Formula & Space group & System & Method & Remark & Result \\
\hline
orthorhombic Ca2GeO4 & #70 & B_Ge, 1 in every 4 substituted & v2-sregTM & - & net spin magnetic moment per cell 1 Bohr magnetons; largest local magnetic moment (spin contribution) 0.197 Bohr magnetons \\
tetragonal SrAcFeO4 & #107 & Co_Fe, 1 in every 5 substituted & HSE & - & net spin magnetic moment per cell 20 Bohr magnetons; largest local magnetic moment (spin contribution) 4.092 Bohr magnetons \\
orthorhombic MoI3 & #59 & neutral Mo_i, supercell of 32 atoms & r2SCAN+rVV10 & - & net spin magnetic moment per cell 0.000 Bohr magnetons; largest local magnetic moment (spin contribution) 2.287 Bohr magnetons \\
orthorhombic FeAl2 & #70 & Rh_Fe, 1 in every 16 substituted & GGA-PBEsol & doubtful: the moment doesn't fit the electron count, so bands are partly filled on this k-mesh & net spin magnetic moment per cell 0.853 Bohr magnetons; largest local magnetic moment (spin contribution) 0.160 Bohr magnetons \\
rhombohedral LiLa2FeO6 & #148 & Zn_Fe, 1 in every 4 substituted & r²SCAN & not the ground state & net spin magnetic moment per cell 12 Bohr magnetons; largest local magnetic moment (spin contribution) 2.446 Bohr magnetons \\
trigonal Cd3SSe2 & #156 & In_Cd (site 3 of 6), 1 in every 18 substituted & AM05 & doubtful & net spin magnetic moment per cell 0.351 Bohr magnetons; largest local magnetic moment (spin contribution) 0.059 Bohr magnetons \\
monoclinic TiSi7C8 & #8 & N_C (site 6 of 8), 1 in every 16 substituted & vdW-DF-C09 & doubtful: the moment doesn't fit the electron count, so bands are partly filled on this k-mesh & net spin magnetic moment per cell 0.811 Bohr magnetons; largest local magnetic moment (spin contribution) 0.313 Bohr magnetons \\
rhombohedral YCuF6 & #148 & Ag_Cu, 1 in every 4 substituted & r²SCAN & doubtful & net spin magnetic moment per cell 4 Bohr magnetons \\
cubic MgO2 & #205 & Li_Mg, 1 in every 16 substituted & r²SCAN & - & net spin magnetic moment per cell 1 Bohr magnetons; largest local magnetic moment (spin contribution) 0.070 Bohr magnetons \\
rhombohedral LaFe2Si & #160 & neutral V_Si, supercell of 32 atoms & r²SCAN & doubtful & net spin magnetic moment per cell 31.25 Bohr magnetons \\
rhombohedral In8P3As5 & #160 & neutral V_In (site 3 of 8), supercell of 48 atoms & r2SCAN+D4 & doubtful: the moment doesn't fit the electron count, so bands are partly filled on this k-mesh & net spin magnetic moment per cell 2.111 Bohr magnetons; largest local magnetic moment (spin contribution) 0.409 Bohr magnetons \\
trirutile Ta2VO6 & - & Pt_Ta, 1 in every 8 substituted & r2SCAN-L & not the ground state; doubtful: the moment doesn't fit the electron count, so bands are partly filled on this k-mesh & net spin magnetic moment per cell 10.33 Bohr magnetons; largest local magnetic moment (spin contribution) 2.215 Bohr magnetons \\
orthorhombic CaVO3 & #62 & Sc_Ca, 1 in every 8 substituted & r²SCAN & doubtful: the cells may be in different spin or electronic states, so their differences needn't come from the stated change & net spin magnetic moment per cell 9 Bohr magnetons \\
tetragonal NaBTiO4 & #82 & Sr_Na, 1 in every 5 substituted & r²SCAN & - & net spin magnetic moment per cell 1 Bohr magnetons; largest local magnetic moment (spin contribution) 0.708 Bohr magnetons \\
Ag2Bi2O2SSe & P4mm & P substituting for Se, 1 in 4 & rVV10 & doubtful & net spin magnetic moment per cell 0.333 Bohr magnetons; largest local magnetic moment (spin contribution) 0.119 Bohr magnetons \\
hexagonal W3VSe8 & #187 & Sb_Se (site 3 of 4), 1 in every 24 substituted & HSE06+D3(BJ) & - & net spin magnetic moment per cell 3.266 Bohr magnetons; largest local magnetic moment (spin contribution) 1.302 Bohr magnetons \\